First-principles data

rhombohedral Sc3S2 [R-3m, rhombohedral] was studied in PET-OMAD-S (machine-learned potential), where its C44 equals 50.31 GPa, its VRH Poisson's ratio equals 0.277, its polycrystalline longitudinal elastic wave velocity vl equals 6.354 km s⁻¹, its polycrystalline shear wave velocity equals 3.532 km s⁻¹ and its Debye characteristic temperature from elastic data equals 440.2 K.

MgZnSe2 [P-6m2] was studied in PET-MAD-S 1.6+D3(BJ) (machine-learned potential), where its C44 equals 28.98 GPa, its VRH Poisson's ratio equals 0.343, its polycrystalline longitudinal elastic wave velocity vl equals 4.389 km s⁻¹, its polycrystalline shear wave velocity equals 2.145 km s⁻¹ and its Debye characteristic temperature from elastic data equals 252.4 K.

Within PBEsol, hexagonal LaAgSb [P63/mmc, hexagonal] is found to have a C44 of 48.98 GPa, a VRH Poisson's ratio of 0.263, a polycrystalline longitudinal elastic wave velocity vl of 3.931 km s⁻¹, a polycrystalline shear wave velocity of 2.229 km s⁻¹ and a Debye characteristic temperature from elastic data of 249.1 K.

MnZn [P4/mmm] (on the lattice of MnAl) was studied in HSE06, where its C44 equals 78.55 GPa and its maximum local spin moment equals 4.241 μ_B. In the lab, unstrained Mn0.50Zn0.50 (alloy, β1, CsCl type, Pm-3m) shows an ordered moment of 3.4 μB (for Mn, canted, total Mn moment, neutron diffraction).

Within PET-MAD-S 1.6 (machine-learned potential), rhombohedral ordered Ca2NBr0.5I0.5 [R-3m, rhombohedral] is found to have a C44 of 33.17 GPa, a VRH Poisson's ratio of 0.214, a polycrystalline longitudinal elastic wave velocity vl of 5.317 km s⁻¹, a polycrystalline shear wave velocity of 3.206 km s⁻¹ and a Debye characteristic temperature from elastic data of 379.2 K.

BaCaAg2As2 [P-3m1] was studied in PET-OMat-S (machine-learned potential), where its C44 equals 25.10 GPa, its VRH Poisson's ratio equals 0.264, its polycrystalline longitudinal elastic wave velocity vl equals 3.794 km s⁻¹, its polycrystalline shear wave velocity equals 2.149 km s⁻¹ and its Debye characteristic temperature from elastic data equals 241.8 K.

hexagonal MgVN2 [P63/mmc, hexagonal] was studied in PET-OMat-S (machine-learned potential), where its C44 equals 110.8 GPa, its VRH Poisson's ratio equals 0.236, its polycrystalline longitudinal elastic wave velocity vl equals 9.312 km s⁻¹, its polycrystalline shear wave velocity equals 5.476 km s⁻¹ and its Debye characteristic temperature from elastic data equals 861.3 K.

Within PET-MAD-S 1.6 (machine-learned potential), tetragonal Ba2Ag3Se2S2 [I4/mmm, tetragonal] is found to have a C44 of 16.48 GPa, a VRH Poisson's ratio of 0.305, a polycrystalline longitudinal elastic wave velocity vl of 3.442 km s⁻¹, a polycrystalline shear wave velocity of 1.822 km s⁻¹ and a Debye characteristic temperature from elastic data of 206.4 K.